{"compound": "hydroxylated α-quartz SiO2(0001) with 9.7 geminal silanols per nm²", "system": "etch step (*O)SiF3 + HF(g) + HF(g) → *OH + HF(g) + SiF4(g) (HF breaking the last Si-O back bond, with a second HF as the proton's relay; once the site has reacted with 1 HF), 1.44 nm² cell", "method": "ωB97M-V//r2SCAN+rVV10", "remark": "not checked against measurements", "co-adsorption energy of both molecules before reaction (negative if bound) [eV]": -0.97}
{"compound": "Ge(111):H (1 H per top Ge)", "system": "etch step (*Ge)GeCl3 + HF(g) + H2O(g) → *GeH + GeCl3F(g) + H2O(g) (HF breaking the last Ge-Ge back bond, with H2O as the proton's relay), 1.25 nm² cell", "method": "rev-vdW-DF2//r2SCAN+rVV10", "remark": "not checked against measurements", "co-adsorption energy of the two reactant molecules (negative if bound) [eV]": -0.85, "reaction energy ΔE_r (free reactants → free products) [eV]": 0.62, "energy of reaction from infinitely separated reactants to surface-bound products prior to desorption [eV]": 0.16, "total desorption energy of the two gaseous products [eV]": 0.46}
{"compound": "amorphous Si2N2O with 1.7 NH2, 3.4 OH and 3.4 NH per nm²", "system": "etch step (*N)(*O)2SiF + HF(g) + HF(g) → (*N)(*O)SiF2 + *OH + HF(g) (HF breaking the Si-O back bond, with a second HF as the proton's relay), at the Si that starts bonded to F at 1.59, O at 1.62, O at 1.62 and N at 1.70 Å, whose 1.62 Å bond breaks, 1.18 nm² cell", "method": "rev-vdW-DF2//r2SCAN+rVV10", "remark": "not checked against measurements; one patch of a glass that a learned potential made; one site of one small amorphous model; the surface is metastable, as it has a lower form", "co-adsorption energy of the two reactant molecules (negative if bound) [eV]": -1.47}
{"compound": "diamond(100)-(2×1), with one H on each dimer atom", "system": "etch step (*C)2(*CH)CH + HF(g) + HF(g) → (*C)2(*CH)CF + HF(g) + H2(g) (HF replacing H, with a second HF as the proton's relay), 1.01 nm² cell", "method": "r2SCAN+rVV10", "remark": "not checked against measurements", "co-adsorption energy of the two reactant molecules (negative if bound) [eV]": -0.56, "reaction energy ΔE_r (free reactants → free products) [eV]": 0.64, "energy of reaction from infinitely separated reactants to surface-bound products prior to desorption [eV]": 0.20, "total desorption energy of the two gaseous products [eV]": 0.44}
{"compound": "GaAs(100)-(2×2) terminated by As dimers each carrying one H", "system": "etch step *Ga + *AsH + HF(g) + HF(g) → *Ga-F + *AsH-H + HF(g) (HF splitting its H-F bond over Ga and AsH, with a second HF as the proton's relay), 1.28 nm² cell", "method": "RPBE//r2SCAN+rVV10", "remark": "not checked against measurements", "co-adsorption energy of both molecules before reaction (negative if bound) [eV]": -0.32, "reaction energy ΔE = E(separated products) − E(separated reactants) [eV]": -0.09, "energy change from the separated reactants to the products as adsorbed, desorption not included [eV]": -0.25, "E_des of the gaseous product [eV]": 0.16}
{"compound": "hydroxylated β-Ga2O3(010), with 5.8 terminal OH and 5.8 bridging OH per nm²", "system": "etch step *Ga + *OH + HF(g) + H2O(g) → *Ga-F + H2O(g) + H2O(g) (HF turning OH into H2O, with H2O as the proton's relay), 1.37 nm² cell", "method": "rev-vdW-DF2//r2SCAN+rVV10", "remark": "not checked against measurements", "co-adsorption energy of the two reactant molecules (negative if bound) [eV]": -1.25, "reaction energy ΔE_r (free reactants → free products) [eV]": 0.13, "energy of the separated products relative to the separated reactants for the best site found [eV]": -0.38, "energy of reaction from infinitely separated reactants to surface-bound products prior to desorption [eV]": -1.66}
{"compound": "(0001) face of beta-Si3N4 bearing 6.0 chlorine atoms and 6.0 NH groups per square nanometer", "system": "etch step (*N)2(*NH)SiCl + HF(g) + HF(g) → (*N)2SiClF + *NH2 + HF(g) (HF breaking the Si-N back bond (to *NH), with a second HF as the proton's relay), 1.50 nm² cell", "method": "RPBE//r2SCAN+rVV10", "remark": "not checked against measurements", "co-adsorption energy of the two reactant molecules (negative if bound) [eV]": -0.11}
{"compound": "fluorinated wurtzite ZnO(0001), with 5.6 bridging F per nm²", "system": "etch step *ZnF2 + *O + HF(g) + H2O(g) → *ZnF2-F + *O-H + H2O(g), where F is shared with Zn and Zn (HF splitting its H-F bond over ZnF2 and O, with H2O as the proton's relay), 1.08 nm² cell", "method": "HSE06-D3(BJ)//r2SCAN+rVV10", "remark": "not checked against measurements; the polar slab has an unscreened field", "co-adsorption energy of both molecules before reaction (negative if bound) [eV]": -2.03, "lowest reaction energy found among the sites, separated reactants to separated products [eV]": -0.83}
{"compound": "OH-covered amorphous HfO2 (6.7 nm⁻²)", "system": "etch step *Hf + *OH + HF(g) + HF(g) → *Hf-F + HF(g) + H2O(g) (HF turning OH into H2O, with a second HF as the proton's relay), 1.19 nm² cell", "method": "ωB97M-V//r2SCAN+rVV10", "remark": "not checked against measurements; one patch of a glass that a learned potential made", "co-adsorption energy of both molecules before reaction (negative if bound) [eV]": -1.32, "reaction energy ΔE = E(separated products) − E(separated reactants) [eV]": 0.63, "lowest reaction energy found among the sites, separated reactants to separated products [eV]": -0.73, "energy change from the separated reactants to the products as adsorbed, desorption not included [eV]": -1.33}
{"compound": "AlN(10-10) with each topmost Al capped by one OH and each topmost N by one H", "system": "etch step *Al + *NH + HCl(g) + H2O(g) → *Al-Cl + *NH-H + H2O(g) (HCl splitting its H-Cl bond over Al and NH, with H2O as the proton's relay), 0.93 nm² cell", "method": "rev-vdW-DF2//r2SCAN+rVV10", "remark": "not checked against measurements; the surface is metastable, as it has a lower form", "co-adsorption energy of the two reactant molecules (negative if bound) [eV]": -0.95, "reaction energy ΔE_r (free reactants → free products) [eV]": 1.62, "energy of reaction from infinitely separated reactants to surface-bound products prior to desorption [eV]": 1.18}
{"compound": "dimerized Si0.5Ge0.5(100) with OH at the Si end and H at the Ge end of each dimer, on alternating sides of the row", "system": "etch step (*Ge)2(*GeH)Si(OH) + H2O(g) + H2O(g) → (*Ge)2Si(OH)2 + *GeH2 + H2O(g) (H2O breaking the Si-Ge dimer bond, with a second H2O as the proton's relay), at the Si that starts bonded to O at 1.66, Ge at 2.39, Ge at 2.39 and Ge at 2.46 Å, whose 2.46 Å bond breaks, 1.22 nm² cell", "method": "HSE06-D3(BJ)//r2SCAN+rVV10", "remark": "not checked against measurements; one random arrangement of the alloy", "co-adsorption energy of the two reactant molecules (negative if bound) [eV]": -1.26, "reaction energy ΔE_r (free reactants → free products) [eV]": -0.86, "energy of the separated products relative to the separated reactants for the best site found [eV]": -0.92, "energy of reaction from infinitely separated reactants to surface-bound products prior to desorption [eV]": -1.18, "desorption energy of the gas-phase product [eV]": 0.31}
{"compound": "H-terminated 4H-SiC(0001) (one H per surface Si atom)", "system": "etch step (*C)SiF3 + HF(g) + H2O(g) → *CH + H2O(g) + SiF4(g) (HF breaking the last Si-C back bond, with H2O as the proton's relay; once the site has reacted with 2 HF), 0.98 nm² cell", "method": "HSE06-D3(BJ)//r2SCAN+rVV10", "remark": "not checked against measurements; on the hexagonally stacked one of this polytype's two terraces", "co-adsorption energy of the two reactant molecules (negative if bound) [eV]": -0.71}
{"compound": "Si(100)-(2×1), with one OH and one H on each dimer, and every OH on the same side of the row", "system": "etch step (*Si)2(*SiH)Si(OH) + HF(g) + HF(g) → (*Si)2SiF(OH) + *SiH2 + HF(g) (HF breaking the Si-Si dimer bond, with a second HF as the proton's relay), 1.18 nm² cell", "method": "r2SCAN+rVV10", "remark": "not checked against measurements; the surface is metastable, as it has a lower form", "co-adsorption energy of both molecules before reaction (negative if bound) [eV]": -1.49, "reaction energy ΔE = E(separated products) − E(separated reactants) [eV]": -1.46, "lowest reaction energy found among the sites, separated reactants to separated products [eV]": -1.52, "energy change from the separated reactants to the products as adsorbed, desorption not included [eV]": -1.99, "E_des of the gaseous product [eV]": 0.53}